r2SCAN+rVV10 run on glassy zirconium hafnium oxide (Hf/(Zr+Hf) = 0.44) (remark: a learned potential made the glass) finished: density (d) = 7.278 g/cm3, modulus of elasticity in tension = 142 GPa, average cation coordination number = 6.55, mean bond distance = 2.126 Å, energy of formation from the elements = -3.68 eV atom⁻¹
r2SCAN with HSE06's shift run on glassy Sn₀.₇₃Ga₀.₁₆Zn₀.₁₁O₁.₈₁ (remark: a learned potential made the glass) finished: computed E_g (Tauc) = 2.21 eV, n(633 nm) = 2.060
r2SCAN with HSE06's shift run on glassy Zn₀.₆₆Hf₀.₂₅Al₀.₀₉O₁.₂₉ (remark: a learned potential made the glass) finished: n(633 nm) = 1.991
r2SCAN+rVV10 run on glassy zirconium hafnium silicon oxynitride (Zr₀.₈₁Hf₀.₁₄Si₀.₀₅O₀.₈N₀.₈) (remark: a learned potential made the glass) finished: density (d) = 6.156 g/cm3, modulus of elasticity in tension = 156 GPa, average cation coordination number = 5.92, mean bond distance = 2.148 Å, energy of formation from the elements = -2.61 eV atom⁻¹